DFT (PBEsol) run on Al on N's site in a stack of amorphous HfO2 between TiN(001) electrodes with 5.2 more O per nm², 0.7 Å from the outermost atomic plane of the electrode at interface 1, coordinated by 1 Hf and 5 Ti, 8.6×10¹³ cm⁻² (remark: one site in one model; the defect moves or rebonds away from this site; includes another atom's leaving its site; includes a wider rearrangement of the stack; not checked against measurements) finished: formation energy at the electrode's Fermi level (against fcc Al and N2 molecules) = -0.05 eV